Calculated properties

At the ωB97M-V//ωB97X-D3(BJ) level, the dissociation of an isolated GaF$_{2}$(NH$_{2}$) molecule into GaF(NH$_{2}$) and F⁻ upon capture of a free electron (remark: not checked against measurements) shows a 0 K thermochemical threshold energy of 2.05 eV.
According to one-shot HSE06 on r2SCAN+rVV10 orbitals and geometries, a polar o-phase (Pca21) Hf$_{0.5}$Zr$_{0.5}$O$_{2}$ (111) film with 5 layers of metal ions and vacuum on both sides (c as the polar axis, Hf layers alternating with Zr layers, 45 Å² surface cell with 2 H⁺ bound to the negative side and 2 OH⁻ to the positive side) (remark: not checked against measurements; it may have no barrier to the lower form; sensitive to the arrangement of H; only metastable; the k-mesh can miss a band edge) has an ionisation energy E$_{I}$ on the P+ side of 6.48 eV, an ionization potential of the negatively polarized surface of 6.20 eV, an electron affinity (positive polarization face) of 1.24 eV, an electron affinity E$_{vac}$ − E$_{C}$ on the side with negative bound polarization charge of 0.96 eV and a calculated band-gap energy (counting any surface states) of 5.24 eV.
At the ωB97M-V//ωB97X-D3(BJ) level, SiHFCl⁻(g) → SiFCl⁻(g) + H(g) (remark: not checked against measurements) shows an energy of dissociation at 0 K of 3.20 eV.
According to r²SCAN, an O vacancy holding one H in amorphous InGaZnO4 (mean over sites) (remark: a learned potential made the glass; not checked against measurements; in r2SCAN it would probably ionise first at some sites) has a lowest single-hop barrier from metal-bound H to hydroxyl, charge state +1 of 1.27 eV and an easiest single-hop barrier for hydrogen migration among the metal cations, charge state +1 of 1.84 eV.
At the r2SCAN + SOC + Boltzmann transport level, hexagonal Au2 Ga1 Mg1 (P6$_{3}$/mmc) (remark: the same calculation in r2SCAN missed its lab check) shows a ρ$_{ph}$ along the a axis at 295 K of 7.39 μΩ·cm, a phonon-limited electrical resistivity along c at 295 K of 20.7 μΩ·cm and a ρ$_{ph}$,avg at 295 K (average over directions) of 9.40 μΩ·cm.
At the r2SCAN molecular dynamics level, the recoil ejection of SiF from the surface of α-cristobalite SiO2(101) with 4.9 F per nm² (kick along the outward normal to the group SiF as a whole, which has 3 Si-O bonds to the surface and whose Si lies 1.45 Å below the highest atom, 1.63 nm² cell at 0 K, one trajectory after a recoil of 24.24 eV) shows a change in potential energy ΔU at t = 5.45 fs of 2.92 eV, a change in potential energy ΔU at t = 11.11 fs of 7.66 eV, a change in potential energy ΔU at t = 18.4 fs of 12.02 eV, a change in potential energy ΔU at t = 26.95 fs of 14.78 eV, a change in potential energy ΔU at t = 37.5 fs of 16.62 eV and a change in potential energy ΔU at t = 48.12 fs of 16.83 eV.
According to rev-vdW-DF2, the surface reaction SiH$_{3}$_ads → SiH$_{2}$_ads + H_ads on single-crystal Ni(111) (remark: this method missed its lab check) has a barrier height from the adsorbed reactant to the transition state of 0.03 eV.
According to r2SCAN+rVV10, a C atom (bonded to 3 H and Si; one of 2 alike) of intact adsorbed SiMe2Cl2 on Ru(0001)-p(2×2)-O (θ = 1/4, hcp sites) (at a coverage of 0.99/nm²) (remark: at best metastable, as a reacted form is lower) has a carbon–hydrogen bond length of 1.09 angstrom, a carbon–silicon bond length of 1.84 angstrom and a z − z(top heavy atom of the adsorbate-free surface) of 2.7 angstrom.
At the r2SCAN+rVV10 level, Ag_2/F-TiN(111) (full F layer on the next N sites) (adsorption only, no surface reaction) (remark: this method missed its lab check; an idealized termination) shows an energy of the heaped or upright form less the flat-lying form of 0.01 eV.
At the PBE0-D3(BJ)//ωB97X-D3(BJ) level, gaseous CrCp (name: (cyclopentadienyl)chromium) (remark: not checked against measurements) shows an EA_vert of 0.86 eV, an adiabatic electron affinity (AEA) of 0.94 eV and an anion vertical detachment energy of 1.06 eV.
According to r2SCAN+rVV10, Sc-doped wurtzite AlN with Sc on 16.7% of cation sites, filling adjacent (0001) planes one after another (Al$_{40}$Sc$_{8}$N$_{48}$ supercell, zero stress) has a volume per cation site of 21.97 Å3, an axial ratio of 1.596 and a u$_{avg}$ (wurtzite internal parameter) of 0.3828.
According to ωB97M-V//ωB97X-D3(BJ), the gas-phase dissociation SiF3(OEt)⁺ → SiF2(OEt) + F⁺ (remark: not checked against measurements) has an energy of dissociation at 0 K of 13.73 eV.
According to HSE06, near-interfacial V_O defect containing 2 added Cl atoms, a-Al$_{2}$O$_{3}$ on a-InGaZnO$_{4}$ (in the amorphous InGaZnO$_{4}$, 0.2 Å away from interface 1) (remark: one site in one model) has a net spin magnetic moment in charge state 0 of 0.00 μ_B.
According to r2SCAN + dilute-defect thermodynamics, hexagonal Pd2 Si1 (P$\bar{6}$2m) (0.2 at% Pd above stoichiometry) (remark: this method missed its lab check on diffusion in compounds; a lower path may exist; the crystal distorts easily, so it may depend on the cell) has a Q$_{eff}$ ∥ c (300 °C, Si antisite-vacancy pair, formation + migration) of 5.81 eV.
At the HSE06 level, wurtzite Al$_{0.67}$Sc$_{0.33}$N:Hf with 6.25% cation-site substitution and 2.08% of cation sites vacant for charge compensation (fully relaxed, single Al$_{28}$Sc$_{16}$Hf$_{3}$N$_{48}$ SQS) (remark: the same calculation in r2SCAN+rVV10 missed its lab check) shows an electromechanical coupling coefficient k_t² of 23.8 %.
At the TASK on r2SCAN geometries level, monoclinic Ga$_{2}$O$_{3}$ (β phase, C2/m) with a substitutional Ce density of 9.5×10²⁰/cm³ (2.5% of the Ga lattice sites) (ordered array of neutral impurities, 6 nearest-neighbor O, pure host's r2SCAN lattice, spin-orbit coupling neglected) (remark: not checked against measurements; dopant states pin the Fermi level, so the carrier count is an estimate; the valence band edge is ill-defined) shows a mean energy of the second-lowest majority-spin Ce f level in the conduction band (above the valence band edge) of 5.75 eV, a bottom of the second-lowest majority-spin Ce f level in the conduction band (above the valence band edge) of 5.54 eV, a top of the second-lowest majority-spin Ce f level in the conduction band (above the valence band edge) of 5.94 eV, a filling of the second-lowest majority-spin Ce f level in the conduction band of 0.0 % and a share on Ce of the second-lowest majority-spin Ce f level in the conduction band of 91 %.